First-principles data

gaseous NbI4⁻, triplet, anion of: niobium tetraiodide
functional: ωB97X-D3(BJ)
Hirshfeld charge on the Nb atom: 0.28 e
Hirshfeld charge on each I atom: -0.32 e
Hirshfeld spin population on the Nb atom: 1.62
Hirshfeld spin population on each I atom: 0.10